{"compound": "Sc2AsPO6", "space_group": "R3m, No. 160", "method": "MS-B86bl", "volume [Å³/atom]": 15.0}
{"compound": "SnPtScLi", "space_group": "F-43m, No. 216", "method": "PET-OMAD-S (machine-learned potential)", "volume [Å³/atom]": 16.7}